OH-terminated α-cristobalite SiO2(101) bearing 4.9 single Si–OH groups per square nanometer, C atom (in C10H26HfN3; bonded to 3 H and C; one of 5 alike) of the adsorbed product of the step O-Hf(NEt2)3* → O-Hf(NHEt)(NEt2)2* + CH2=CH2 (earlier: Hf(NEt2)4 binds at O-H and loses NEt2 as HNEt2), coverage 0.61 per nm² / PBEsol ΔSCF on r²SCAN+rVV10 geometries (remark: not checked against measurements; the product may have lower forms) / core-level C 1s binding-energy shift (relative to C bonded to 3 H and C in gaseous Hf(NEt2)4): -0.09 eV
clean Mo(110) surface, C atom (bonded to 2 H, C and Ru, and to 3 Mo of the surface) of intact adsorbed (2,4-dimethylpentadienyl)(ethylcyclopentadienyl)ruthenium, coverage 0.89 per nm² / PBEsol ΔSCF on r²SCAN+rVV10 geometries (remark: not checked against measurements; partly dissociated, with a bond stretched by over 18%) / core-level C 1s binding-energy shift (relative to C bonded to 2 H, C and Ru in gaseous Ru(EtCp)(dmpd), after adding the adsorbate-free surface's work function): 0.63 eV
amorphous Al2O3 surface at a coverage of 7.2 OH per nm², C atom (in C2H5; bonded to 3 H and C) of reacted ZnEt2 (split into C2H5Zn (on O) and C2H5 (on Al)), coverage 0.45 per nm² / r²SCAN ΔSCF on r²SCAN+rVV10 geometries (remark: not checked against measurements; one small patch, and a learned potential made the glass; the surface is metastable, as it has a lower form; other products may be lower) / core-level C 1s binding-energy shift (relative to C bonded to 3 H and C in gaseous ZnEt2): -0.91 eV / initial-state part of the C 1s shift (relative to C bonded to 3 H and C in gaseous ZnEt2): -0.08 eV / final-state (screening) part of the C 1s shift (relative to C bonded to 3 H and C in gaseous ZnEt2): -0.83 eV
clean Ru(0001) surface, C atom (bonded to O and Co, and to 3 Ru of the surface; one of 2 alike) of intact adsorbed CoCp(CO)2, coverage 0.99 per nm² / PBEsol ΔSCF on r²SCAN+rVV10 geometries (remark: not checked against measurements; at best metastable, as a reacted form is lower) / C 1s binding energy plus the adsorbate-free surface's work function, minus the 1s binding energy of C bonded to O and Co in gas-phase CoCp(CO)2: -2.21 eV
bare RuAl(110) surface, C atom (in CH3; bonded to 3 H, and to 2 Ru of the surface) of reacted GaMe3 (split into CH3Ga (on Ru), CH3 (on Ru) and CH3 (on Al and Ru)), coverage 1.00 per nm² / PBEsol ΔSCF on r²SCAN+rVV10 geometries (remark: not checked against measurements; other products may be lower) / C 1s core-level shift relative to C bonded to 3 H and Ga in gas-phase GaMe3, with the work function of the adsorbate-free surface added: -0.86 eV
bare Si(100), with buckled dimers (p(2×2)), C atom (bonded to 2 H and 2 C; 3.0 Å above the adsorbate-free surface's top heavy atom) of intact adsorbed BuSH, coverage 0.85 per nm² / HSE06 ΔSCF on r²SCAN+rVV10 geometries (remark: not checked against measurements) / core-level C 1s binding-energy shift (relative to C bonded to 2 H and 2 C in gaseous BuSH, 1.52 and 1.53 Å from its heavy neighbours): -0.18 eV
HfO2(-111) (monoclinic, hydroxylated, 2.3 terminal OH nm⁻² + 2.3 bridging OH nm⁻²), C atom (in C6H17HfN2; bonded to 3 H and N; one of 2 alike) of the adsorbed product of the step O-Hf(NEtMe)3* → O-HfH(NEtMe)2* + MeN=CHMe (earlier: Hf(NEtMe)4 binds at O-H and loses NEtMe as HNEtMe), coverage 0.76 per nm² / PBEsol ΔSCF on r²SCAN+rVV10 geometries (remark: not checked against measurements; the product may have lower forms) / C 1s binding energy shift vs. C bound to 3 H and N in gaseous TEMAH: -0.21 eV